Formula & System & Functional & Remark & Shortest bond from adsorbate N to surface Ta [Å] \\
\hline
NO adsorbed on bare θ-TaN(0001), ending in Ta & coverage 1.12 per nm², intact & rev-vdW-DF2 & the surface is metastable, as it has a lower form; at best metastable, as a reacted form is lower in r2SCAN+rVV10 & 2.00 \\